r2SCAN meta-GGA gives migration of the nitrogen interstitial in hexagonal Ta2AlC (space group P6_3/mmc) (rate-limiting saddle for three-dimensional diffusion, N bonded to 6 Ta, with host C atoms pushed off their ideal sites) a nearest N–Ta separation of 2.11 Å and an off-center displacement of N from the vacancy at the nearest ideal C site of 0.13 Å.